{"formula": "BiIn3S6", "sg": "P2_1/m, monoclinic", "xc": "G₀W₀@r²SCAN", "bandgap calculated with G0W0 [eV]": 2.45}
{"formula": "Pd7SnP2", "sg": "I4/mmm, tetragonal", "xc": "r²SCAN", "density ρ [g/cm³]": 9.89, "decomposition energy ΔEd (compound minus competing phases) [meV/atom]": 16, "cohesive energy [eV per atom]": 4.39, "N(EF) [per eV per atom]": 0.48}
{"formula": "HfFe4Al8", "sg": "I4/mmm", "xc": "r²SCAN", "site magnetic moment (max.) [μ_B]": 1.84, "magnetisation μ0M [T]": 0.40, "abs(P(EF)) [%]": 12, "min(E_non-FM) − EFM [meV per magnetic atom]": 9}
{"formula": "NaAuIn2", "sg": "Cmcm, orthorhombic", "xc": "r²SCAN", "E_f [eV per atom]": -0.38}
{"formula": "AuCd2", "sg": "Fm-3m, cubic", "xc": "r²SCAN", "E_f [eV per atom]": -0.19}
{"formula": "AgHg2InTe4", "sg": "I-42m, tetragonal", "xc": "r²SCAN+rVV10", "atomic volume [Å³/atom]": 34.1}
{"formula": "Y6Zn23", "sg": "Fm-3m, cubic", "xc": "r²SCAN", "compression modulus [GPa]": 84}
{"formula": "Zn15Be16SnTe32", "sg": "I-4m2, tetragonal", "xc": "HSE", "calculated energy gap [eV]": 1.58}
{"formula": "Mg17TlAl11", "sg": "Cm", "case": "(110) surface", "xc": "r²SCAN", "remark": "on the Mg2TlAl side of (110), N next to Mg, H to Al and Mg", "r²SCAN barrier height ΔE‡ for dissociating adsorbed NH3 [eV]": 1.34, "r²SCAN barrier height Eb for dissociative chemisorption of gaseous NH3 [eV]": 0.41, "r2SCAN energy of NH3 fragments coadsorbed on neighboring sites [eV]": -1.29, "transition-state energy ETS for dissociative adsorption of NH3 (r²SCAN) [eV]": 0.409}
{"formula": "LiAlTe2", "sg": "I-42d", "xc": "HSE", "magnetic moment per atom [μ_B/atom]": 0.00}
{"formula": "ZnGa2Ge3Te2", "sg": "C2", "case": "(101) surface", "xc": "r²SCAN", "surface energy γ [J m⁻²]": 0.56}
{"formula": "NaPdH2", "sg": "P4/mmm, tetragonal", "xc": "r²SCAN", "compression modulus [GPa]": 58}
{"formula": "GeSi7", "sg": "P-43m", "case": "(100) surface", "xc": "r²SCAN+rVV10", "remark": "may be polar", "surface energy γ [J m⁻²]": 1.54}
{"formula": "MgCr2O4", "sg": "Fd-3m", "case": "(100) surface", "xc": "r²SCAN+U+rVV10", "surface energy γ [J m⁻²]": 1.83}
{"formula": "Y6GaSe4S", "sg": "C2/m", "xc": "r²SCAN+rVV10", "compression modulus [GPa]": 80}
{"formula": "CaPtCu4", "sg": "P-6m2, hexagonal", "xc": "r²SCAN", "magnetic moment per atom [μ_B/atom]": 0.00}
{"formula": "TbH2Br(0001) surface", "sg": "R-3m, rhombohedral", "xc": "HSE06, as a correction to r²SCAN+rVV10", "remark": "4f levels left out", "ionization potential from the HSE06 hybrid functional [eV]": 5.62, "electron affinity χ calculated with HSE06 [eV]": 3.23}
{"formula": "α-GeS", "case": "point defect Ga_Ge", "xc": "the study of a defect in HSE06 (with r²SCAN+rVV10's lattice and size correction)", "donor level below the CBM (HSE06) [eV]": 1.21, "defect acceptor charge transition level (CTL) relative to EV from the HSE06 hybrid functional [eV]": 0.63, "deepest defect transition level measured from the nearer of the VBM and CBM (HSE06) [eV]": 0.63}
{"formula": "BaZnO2", "sg": "Cmcm, orthorhombic", "xc": "r²SCAN+rVV10", "magnetic moment per atom [μ_B/atom]": 0.00}
{"formula": "Ba2Pt3", "sg": "Cmce, orthorhombic", "xc": "r²SCAN", "magnetic moment per atom [μ_B/atom]": 0.00}
{"formula": "Fe3Pd5(221) surface", "sg": "Cmmm, orthorhombic", "xc": "RPBE", "ΔE_H (RPBE) [eV]": -0.26, "ΔE_S (RPBE) [eV]": -1.532, "RPBE adsorption energy of H relative to that of S [eV]": 1.27}
{"formula": "Zr6N5", "sg": "C2/m, monoclinic", "case": "point defect He_i", "xc": "r²SCAN", "ΔM_tot of the cell on adding one He atom [μ_B]": 0.00}
{"formula": "Pr2Mn4Co13", "sg": "P1, triclinic", "case": "without spin polarization", "xc": "r²SCAN", "E_f [eV per atom]": 0.42}
{"formula": "hcp Os(10-10) surface", "xc": "r²SCAN", "workfunction [eV]": 5.08, "experiment": "work function 5.34 eV (single crystal, (10-10) face)"}